rSCAN gives GaSBr [Pmmn] a calculated minimum direct energy gap of 1.759 eV. PBE0@PBE predicts that Sn3S5Se [P3m1] has a calculated minimum direct energy gap of 2.627 eV.